First-principles data

the electron-induced dipolar dissociation of gaseous SiH2(NH2) into H⁻ and SiH(NH2)⁺ was studied in r²SCAN-D4//ωB97X-D3(BJ) (remark: not checked against measurements), where its thermodynamic threshold (T = 0 K) equals 9.95 eV.
Interstitial H next to interstitial O in diamond cubic Si (space group Fd-3m) (charge 0, spin 1/2, about Cs symmetry, nucleus: H with 2 Si at 1.56 to 1.72 Å, part of the defect, 1.72 Å from the atom with the most spin) was studied in DD-PBE0 on HSE06 geometries (remark: this charge is never the stable one; probably depends on the cell's size), where its A_iso(¹H) equals -19.1 MHz, its ¹H anisotropic hyperfine constant b (A∥ = a + 2b) equals 7.38 MHz and its site spin magnetisation (Voronoi-cell integration) equals 0.056 electrons.